Compound, Symmetry, System, Theory, Remark, Result
"fluorinated wurtzite ZnO(10-10), with 11.9 F per nm²", -, "F atom (in F6W; bonded to W; one of 2 alike) of reacted WF6 (split into F5W (on O and Zn) and F (on Zn)), coverage 0.75 per nm²", HSE06 ΔSCF on r2SCAN+rVV10 geometries, "not checked against measurements; the surface is metastable, as it has a lower form; other products may be lower; less sure, as electrons probably drifted into a level that the hole pulls down", core-level F 1s binding-energy shift (relative to F bonded to W in gaseous WF6) -1.19 eV
4H-SiC, P63mc, "F on C's site next to Ga on Si's site, 4H polytype, charge 0, on the Si site with 4 C at 1.89 to 1.90 Å and the C site with 4 Si at 1.89 Å, atom: F with 1 Si at 1.66 Å and 1 Ga at 2.07 Å, part of the defect", r2SCAN ΔSCF, "such values missed their lab check, which had only other elements", core-level F 1s binding-energy shift (relative to F on C's site at charge +1) -1.12 eV; initial-state part of the F 1s shift (relative to F on C's site at charge +1) -1.20 eV; final-state (screening) part of the F 1s shift (relative to F on C's site at charge +1) 0.08 eV
clean (-111) face of HfO2 in the monoclinic phase, -, "F atom (in F5W; bonded to W; 2.8 Å above the adsorbate-free surface's top heavy atom) of the adsorbed product of the step WF6 → WF5* + F*, coverage 0.76 per nm²", HSE06 ΔSCF on r2SCAN+rVV10 geometries, not checked against measurements; the product may have lower forms, core-level F 1s binding-energy shift (relative to F bonded to W in gaseous WF6) -3.35 eV
"hydroxylated hexagonal La2O3(0001), with 10.0 OH per nm²", -, "F atom (bonded to Mo, and to 2 La of the surface) of intact adsorbed MoF6, coverage 0.83 per nm²", PBEsol ΔSCF on r2SCAN+rVV10 geometries, "not checked against measurements; one of several forms of this termination; the surface is metastable, as it has a lower form; a bond of the surface opens; a little less sure, as it converged slowly", core-level F 1s binding-energy shift (relative to F bonded to Mo in gaseous MoF6) -4.98 eV
uncovered (110) face of molybdenum, -, "F atom (bonded to Ta) of intact adsorbed TaF5, coverage 0.89 per nm²", PBEsol ΔSCF on r2SCAN+rVV10 geometries, "not checked against measurements; partly dissociated, with a bond stretched by over 18%", "core-level F 1s binding-energy shift (relative to F bonded to Ta in gaseous TaF5, a mean over 5 such atoms, after adding the adsorbate-free surface's work function) -3.69 eV"
bare monoclinic ZrO2(-111), -, "F atom (bonded to Si; F-Si 1.58 Å) of intact adsorbed SiF4, coverage 0.75 per nm²", r2SCAN ΔSCF on r2SCAN+rVV10 geometries, "not checked against measurements; at best metastable, as a reacted form is lower", core-level F 1s binding-energy shift (relative to F bonded to Si in gaseous SiF4) -3.16 eV; initial-state part of the F 1s shift (relative to F bonded to Si in gaseous SiF4) -1.79 eV; final-state (screening) part of the F 1s shift (relative to F bonded to Si in gaseous SiF4) -1.37 eV
"Si(100)-(2×1), with one F on each dimer atom", -, "F atom (in CF2; bonded to C; one of 2 alike) of reacted CF2 (inserted into a surface Si-Si bond), coverage 0.85 per nm²", HSE06 ΔSCF on r2SCAN+rVV10 geometries, not checked against measurements; other products may be lower, core-level F 1s binding-energy shift (relative to F bonded to C in gaseous CF2) -3.32 eV
hydroxylated α-Al2O3(0001) substrate with 5.1 × 10¹⁴ terminal and 5.1 × 10¹⁴ bridging OH groups per cm², -, "F atom (bonded to Al of the surface; accepting an H bond from O) of reacted HF (split into F (on Al) and H2O (with OH from the slab, with no bond to the surface)), coverage 0.73 per nm²", r2SCAN ΔSCF on r2SCAN+rVV10 geometries, not checked against measurements; other products may be lower, core-level F 1s binding-energy shift (relative to F bonded to H in gaseous HF) -3.28 eV; initial-state part of the F 1s shift (relative to F bonded to H in gaseous HF) -0.77 eV; final-state (screening) part of the F 1s shift (relative to F bonded to H in gaseous HF) -2.51 eV
uncovered (111) face of aluminum, -, "F atom (bonded to W, and to Al of the surface; one of 3 alike) of intact adsorbed WF6, coverage 0.91 per nm²", r2SCAN ΔSCF on r2SCAN+rVV10 geometries, "not checked against measurements; partly dissociated, with a bond stretched by over 18%; at best metastable, as a reacted form is lower", "core-level F 1s binding-energy shift (relative to F bonded to W in gaseous WF6, after adding the adsorbate-free surface's work function) -4.25 eV; initial-state part of the F 1s shift (relative to F bonded to W in gaseous WF6, after adding the adsorbate-free surface's work function) -1.67 eV; final-state (screening) part of the F 1s shift (relative to F bonded to W in gaseous WF6, after adding the adsorbate-free surface's work function) -2.58 eV"
rutile titanium(IV) oxide, P42/mnm, "substitutional fluorine impurity at the oxygen site neighboring an oxygen vacancy, charge +3, atom: F with 3 Ti at 2.07 to 2.17 Å and 3 O at 2.59 to 2.65 Å, part of the defect", HSE06 ΔSCF on r2SCAN geometries, "such values missed their lab check, which had only other elements", core-level F 1s binding-energy shift (relative to F on O's site at charge +1) 0.13 eV
gallium mononitride, -, "substitutional fluorine impurity at the nitrogen site neighboring a substitutional zinc impurity at the gallium site, charge -1, atom: F with 2 Ga at 1.89 to 2.14 Å and 1 Zn at 2.08 Å, part of the defect", PBEsol ΔSCF on r2SCAN geometries, "such values missed their lab check, which had only other elements", core-level F 1s binding-energy shift (relative to F on N's site at charge +2) -2.51 eV
TiN(111) with NH adsorbed at 100% of the lattice positions that the next N atoms would occupy, -, "F atom (bonded to Ti of the surface; one of 2 alike) of reacted ClF3 (split into ClF2 (on Ti) and F (on Ti)), coverage 1.08 per nm²", PBEsol ΔSCF on r2SCAN+rVV10 geometries, not checked against measurements; an idealized termination; other products may be lower, "core-level F 1s binding-energy shift (relative to F bonded to Cl in gaseous ClF3, a mean over 3 such atoms, after adding the adsorbate-free surface's work function) -6.51 eV"
"Ru(0001), with a quarter layer of O in hcp hollows (2×2)", -, "F atom (bonded to Ta, and to Ru of the surface) of intact adsorbed TaF5, coverage 0.99 per nm²", PBEsol ΔSCF on r2SCAN+rVV10 geometries, not checked against measurements, "core-level F 1s binding-energy shift (relative to F bonded to Ta in gaseous TaF5, a mean over 5 such atoms, after adding the adsorbate-free surface's work function) -3.26 eV"
AlN(10-10) surface with every topmost Al capped by one OH and every topmost N by one H, -, "F atom (bonded to W, and to Al of the surface; accepting an H bond from N) of intact adsorbed WF6, coverage 1.08 per nm²", r2SCAN ΔSCF on r2SCAN+rVV10 geometries, "not checked against measurements; the surface is metastable, as it has a lower form; partly dissociated, with a bond stretched by over 18%; at best metastable, as a reacted form is lower; a bond of the surface opens", core-level F 1s binding-energy shift (relative to F bonded to W in gaseous WF6) -2.46 eV; initial-state part of the F 1s shift (relative to F bonded to W in gaseous WF6) -1.46 eV; final-state (screening) part of the F 1s shift (relative to F bonded to W in gaseous WF6) -1.00 eV
alpha-quartz GeO2, P3121, "F on O's site next to Y on Ge's site, charge 0, atom: F with 1 Ge at 1.82 Å and 1 Y at 2.21 Å, part of the defect", PBEsol ΔSCF on r2SCAN geometries, "such values missed their lab check, which had only other elements", core-level F 1s binding-energy shift (relative to F on O's site at charge +1) -1.26 eV
clean RuAl(110) slab, -, "F atom (bonded to C; one of 6 alike) of intact adsorbed hexafluorobutadiene, coverage 1.00 per nm²", RPBE ΔSCF on r2SCAN+rVV10 geometries, "not checked against measurements; at best metastable, as a reacted form is lower", "core-level F 1s binding-energy shift (relative to F bonded to C in gaseous C4F6, a mean over 6 such atoms, after adding the adsorbate-free surface's work function) -3.72 eV"
a-InGaZnO4 (6.9 OH/nm²), -, "F atom (in F4W; bonded to W; accepting an H bond from O; one of 3 alike) of the adsorbed product of the step O-H* + O-WF5* → (O)2WF4* + HF (earlier: WF6 binds at O-H and loses F as HF), coverage 0.86 per nm²", r2SCAN ΔSCF on r2SCAN+rVV10 geometries, "not checked against measurements; one small patch, and a learned potential made the glass; the surface is metastable, as it has a lower form; the product may have lower forms", core-level F 1s binding-energy shift (relative to F bonded to W in gaseous WF6) -3.46 eV; initial-state part of the F 1s shift (relative to F bonded to W in gaseous WF6) -2.31 eV; final-state (screening) part of the F 1s shift (relative to F bonded to W in gaseous WF6) -1.15 eV
"dried amorphous SiO2, with strained, exposed Si and 1.4 free OH per nm²", -, "F atom (in C5HF6O2; bonded to C; one of 6 alike) of reacted hexafluoroacetylacetone (enol) (split into C5HF6O2 (on Si) and H (on O)), coverage 0.69 per nm²", r2SCAN ΔSCF on r2SCAN+rVV10 geometries, "not checked against measurements; one small patch, and a learned potential made the glass; the surface is metastable, as it has a lower form; other products may be lower", "core-level F 1s binding-energy shift (relative to F bonded to C in gaseous Hhfac, a mean over 6 such atoms) -0.69 eV; initial-state part of the F 1s shift (relative to F bonded to C in gaseous Hhfac, a mean over 6 such atoms) -0.08 eV; final-state (screening) part of the F 1s shift (relative to F bonded to C in gaseous Hhfac, a mean over 6 such atoms) -0.61 eV"
Ge(100)-(2×1) slab with one OH at the same end of every dimer in a row and one H at the opposite end, -, "F atom (in ClF, which has no bond to the surface; bonded to Cl; accepting an H bond from O) of reacted ClF3 (split into ClF (with no bond to the surface) and 2 × F (on Ge)), coverage 0.78 per nm²", PBEsol ΔSCF on r2SCAN+rVV10 geometries, "not checked against measurements; other products may be lower; less sure, as electrons probably drifted into a level that the hole pulls down; a charge-transfer final state, so the main line may lie higher", "core-level F 1s binding-energy shift (relative to F bonded to Cl in gaseous ClF3, a mean over 3 such atoms) -3.69 eV"
cadmium(II) telluride, -, "substitutional fluorine impurity at the tellurium site, charge -1, atom: F with 2 Cd at 2.21 to 2.22 Å, part of the defect", HSE06 ΔSCF on r2SCAN geometries, "such values missed their lab check, which had only other elements", core-level F 1s binding-energy shift (relative to F on Te's site at charge +1) -0.78 eV
beta-gallium sesquioxide, C2/m, "substitutional calcium impurity at the gallium site neighboring a substitutional fluorine impurity at the oxygen site, charge 0, on the O site with 3 Ga at 1.84 to 1.94 Å and the Ga site with 6 O at 1.94 to 2.07 Å, atom: F with 2 Ga at 1.91 to 2.15 Å and 1 Ca at 2.25 Å, part of the defect", r2SCAN ΔSCF, "such values missed their lab check, which had only other elements", core-level F 1s binding-energy shift (relative to F on O's site at charge +1) -0.34 eV; initial-state part of the F 1s shift (relative to F on O's site at charge +1) -0.56 eV; final-state (screening) part of the F 1s shift (relative to F on O's site at charge +1) 0.22 eV
zircon-type hafnium(IV) silicate, -, "substitutional fluorine impurity at the oxygen site neighboring a substitutional yttrium impurity at the hafnium site, charge 0, atom: F with 1 Si at 1.66 Å, 1 Y at 2.32 Å and 1 Hf at 2.47 Å, part of the defect", HSE06 ΔSCF on r2SCAN geometries, "such values missed their lab check, which had only other elements", core-level F 1s binding-energy shift (relative to F on O's site at charge +1) -0.35 eV
clean β-Si3N4(0001) surface, -, "F atom (bonded to Si, and to Si of the surface; one of 2 alike) of intact adsorbed SiF4, coverage 0.67 per nm²", PBEsol ΔSCF on r2SCAN+rVV10 geometries, "not checked against measurements; the surface is metastable, as it has a lower form; partly dissociated, with a bond stretched by over 18%; at best metastable, as a reacted form is lower", core-level F 1s binding-energy shift (relative to F bonded to Si in gaseous SiF4) -1.09 eV
clean (001)-oriented C54 TiSi2 surface, -, "F atom (bonded to Ti of the surface) of reacted TaF5 (split into F4Ta (on Si and Ti) and F (on Ti)), coverage 0.64 per nm²", RPBE ΔSCF on r2SCAN+rVV10 geometries, "not checked against measurements; the thin slab distorts; the surface is metastable, as it has a lower form; other products may be lower", "core-level F 1s binding-energy shift (relative to F bonded to Ta in gaseous TaF5, a mean over 5 such atoms, after adding the adsorbate-free surface's work function) -5.60 eV"